DFT results

r2SCAN run on CaGe2Bi2 (P21/m) finished: density ρ = 7.00 g/cm^3, decomposition energy (negative if stable) = 50 meV atom⁻¹, cohesive energy Ec = 3.21 eV atom⁻¹, density of states at the Fermi energy = 0.14 per eV per atom
r2SCAN+rVV10 run on Nb3MnP4 (P-6m2, #187) finished: volume per atom = 15.4 Å³/atom
HSE06 run on NiAs-type manganese selenide finished: E_form = -1.05 eV atom⁻¹; vs expt.: MnSe (α, Fm-3m): formation enthalpy -171.5 kJ/mol (298.15 K)
r2SCAN run on Mg5Fe3H20 (I-4, #82) finished: Raman efficiency of the most intense line above 50 cm⁻¹ = 581.4 10⁻⁹ per cm and steradian, total Raman efficiency S_tot for shifts above 50 cm⁻¹ without LO lines = 2695.2 10⁻⁹ per cm and steradian, integrated intensity of the strongest Raman mode normalized to the total spectral area = 22 %, maximum zone-center phonon frequency without the nonanalytic correction = 2146 cm^-1